Simulation summary

Within r2SCAN meta-GGA, Ac4Pd11Cu (I4/mmm) is found to have an atomic volume of 19.6 Å^3/atom.
Within r2SCAN meta-GGA, Rb4WO5 (C2) is found to have a ρ of 4.92 g/cm^3, a ΔE vs. competing phases of 18 meV per atom and an atomisation energy per atom of 4.58 eV atom⁻¹.